{"compound": "reaction Rh(EtCp)(cod)* + O* → Rh(cyclo[CH2CH2CHCHCH2CHCHCH])(EtCp)* + OH* on Rh(111)", "system": "cod: 1,5-cyclooctadiene", "method": "harmonic transition-state theory on r²SCAN+rVV10//rev-vdW-DF2", "remark": "the same calculation in rev-vdW-DF2 missed its lab check on barriers; the slab's lower magnetic state isn't used", "log₁₀(k1/s⁻¹), forward step, per site with θ = 1 for each adsorbed reactant, T = 200 °C": 0.5, "log₁₀(k1/s⁻¹), forward step, per site with θ = 1 for each adsorbed reactant, T = 300 °C": 2.6, "log₁₀(k1/s⁻¹), forward step, per site with θ = 1 for each adsorbed reactant, T = 400 °C": 4.1, "base-10 logarithm of the per-site reverse rate constant in s⁻¹ at 300 °C and unit coverages": -13.6}
{"compound": "O vacancy with extra NH, near the a-Al2O3/a-InGaZnO4 interface", "system": "depth in a-InGaZnO4 = 0.2 Å, relative to interface 1", "method": "DFT-HSE06", "remark": "one site in one model; the passivant doesn't stay bonded at the defect", "net spin magnetic moment in charge state +4 [μB]": 2, "max. Hirshfeld spin per atom (N, q = +4) [μB]": 0.86}